First-principles data

At the DD-PBE0 on HSE06 geometries level, the H–Nb complex (H_i–Nb_Zr) in monoclinic zirconia (charge +1, spin 1/2, about C1 symmetry, nucleus: Zr with 7 O at 2.05 to 2.28 Å, 3.43 Å from the atom with the most spin) (remark: not checked against measurements) shows a ⁹¹Zr quadrupole coupling constant CQ of -24.8 MHz.